First-principles data

cubic AlSb in F4̄3m, Zn_i at the 30° Sb-core Shockley partial, Burgers vector 1/6⟨112⟩, line along ⟨110⟩, glide plane (111), core structure: glide set, with its core atoms paired along the line, one defect per 17.5 Å of line | r²SCAN (remark: this method missed its lab check in Si) | binding energy to the dislocation (positive if they attract, charge 0) 1.41 eV
amorphous InGaZnO4 with 6.9 OH per nm², Pt atom (bonded to 4 C, and to 2 O of the surface) of intact adsorbed Pt(MeCp)Me3, coverage 0.86 per nm² | r2SCAN ΔSCF on r2SCAN+rVV10 geometries (remark: not checked against measurements; one small patch, and a learned potential made the glass; the surface is metastable, as it has a lower form; partly dissociated, with a bond stretched by over 18%; a bond of the surface opens; less sure for a transition metal in a compound) | core-level Pt 4f7/2 binding-energy shift (relative to Pt bonded to 8 C in gaseous Pt(MeCp)Me3) -0.69 eV | initial-state part of the Pt 4f7/2 shift (relative to Pt bonded to 8 C in gaseous Pt(MeCp)Me3) 0.15 eV | final-state (screening) part of the Pt 4f7/2 shift (relative to Pt bonded to 8 C in gaseous Pt(MeCp)Me3) -0.84 eV
amorphous In-Zn oxide (In:Zn = 1:1), O atom (neighbours Zn at 1.89 Å (which has 4 O), Zn at 1.96 Å (5 O), In at 2.06 Å (5 O)), defect-free, quenched sample 5, 1 eV broadening, energy scale calibrated to ZnO's measured peak | r2SCAN with a full core hole (remark: such values missed their lab check; a learned potential made the glass) | onset of the O K-edge absorption (where the cross-section reaches 0.25 Mb) 531.27 eV | centroid of the O K-edge absorption (over 528 to 548 eV) 538.59 eV | peak energy of the O K-edge absorption (1st of 4 peaks) 533.7 eV | peak energy of the O K-edge absorption (2nd of 4 peaks) 536.4 eV | peak energy of the O K-edge absorption (3rd of 4 peaks) 542.4 eV | peak energy of the O K-edge absorption (4th of 4 peaks) 547.0 eV
tetragonal NbAl₃ in I4/mmm, D0₂₂, uniaxial tension along [100], other stresses relaxed | PBEsol | true tensile stress (at 1% tensile strain) 2.13 GPa | true tensile stress (at 2.5% tensile strain) 5.25 GPa | true tensile stress (at 5% tensile strain) 10.2 GPa | true tensile stress (at 7.5% tensile strain) 14.6 GPa | true tensile stress (at 10% tensile strain) 18.4 GPa | true tensile stress (at 12.5% tensile strain) 21.2 GPa